First-principles data

Within harmonic transition-state theory on rev-vdW-DF2, the reaction CH2C(CH)O* → CH2C(C)O* + H* on Ru(0001) (remark: this method missed its lab check on barriers) is found to have a log10(k_1/s⁻¹), forward step, T = 200 °C of 10.2, a log10(k_1/s⁻¹), forward step, T = 300 °C of 10.7, a log10(k_1/s⁻¹), forward step, T = 400 °C of 11.1 and a log10 of the site-normalized backward rate constant in s⁻¹ at unit coverages, 300 °C of 7.6. the reaction Mo(N(CH3)2)4* → Mo(N(CH3)2)3* + N(CH3)2* on Mo(110) precovered with 1.7 N(CH3)2 per nm² (1.75 nm² cell) was studied in harmonic transition-state theory on RPBE//rev-vdW-DF2 (remark: may be too fast, as any rise to the separated fragments isn't counted; the reactant is unbound in this method, so this means little), where its log10(k_1/s⁻¹), forward step, T = 200 °C equals 13.0, its log10(k_1/s⁻¹), forward step, T = 300 °C equals 13.0 and its log10(k_1/s⁻¹), forward step, T = 400 °C equals 13.0.